DFT results

Within DFT-r2SCAN, a (110)-oriented surface of ZrNi₄Sn in #216 (terminated by ZrNi₂Sn over 2 Ni and, on the other side, terminated by 2 Ni over ZrNi₂Sn) is found to have an average surface energy of 1.88 J/m² and a half the trace of the mean surface stress tensor (tensile positive) of 1.4 N/m.

Within DFT-r2SCAN, a (132)-oriented surface of Ba₄SrAu₃ in #9 (terminated by Ba₄SrAu₃ over Ba₄SrAu₃) is found to have an average surface energy of 0.48 J/m² and a half the trace of the mean surface stress tensor (tensile positive) of 0.2 N/m.

The (001) surface of YFeRh4Ga2 in P4/mmm (ending in 2 Rh over FeGa and, on the other side, ending in YGa over 2 Rh) was studied in DFT-r2SCAN, where its average surface energy equals 1.74 J/m² and its half the trace of the mean surface stress tensor (tensile positive) equals 2.9 N/m.

Within r2SCAN+rVV10, the (101) surface of Y5AgTe4 in I4/m (ending in Te over Y and Te and, on the other side, ending in Y over Te, Y and Ag) is found to have an average surface energy of 1.05 J/m² and a half the trace of the mean surface stress tensor (tensile positive) of 0.5 N/m.

A (001)-oriented surface of La₃Ag in #123 (terminated by La over Ag and, on the other side, terminated by La over La and Ag) was studied in DFT-r2SCAN, where its average surface energy equals 0.67 J/m² and its half the trace of the mean surface stress tensor (tensile positive) equals 0.5 N/m.

The (001) surface of Sr2MnMoO6 in I4/m (ending in O over 2 Sr and, on the other side, ending in MnMoO4 over O) was studied in r2SCAN+U, where its average surface energy equals 1.08 J/m² and its half the trace of the mean surface stress tensor (tensile positive) equals 1.6 N/m.

Within DFT-r2SCAN, a (110)-oriented surface of CdPd₃O₄ in #223 (terminated by Pd over CdO₂ and, on the other side, terminated by PdO₂ over Pd) is found to have an average surface energy of 1.66 J/m² and a half the trace of the mean surface stress tensor (tensile positive) of -0.2 N/m.

Within DFT-r2SCAN, a (331̄)-oriented surface of CdZn₂O₃ in #9 (terminated by O over CdZn₂O) is found to have an average surface energy of 1.05 J/m² and a half the trace of the mean surface stress tensor (tensile positive) of -0.8 N/m.